When Ba4Hf4O11(O2) [Immm] is calculated with r²SCAN, the mean atomic volume is 14 Å³/atom.
When the (0001) surface of RbAcS2 [R-3m] is calculated with r²SCAN+rVV10, the surface formation energy is 0.5 J/m².
We ran r²SCAN on BaZn3Al2 [Cmcm] and found that its G-modulus is 28 GPa and its Young modulus is 71 GPa.
When HfO2 [#61] is calculated with HSE06 (remark: with a line 89% as strong at 294 cm⁻¹), the frequency of the most intense IR-active phonon with the HSE06 hybrid functional is 357 cm⁻¹.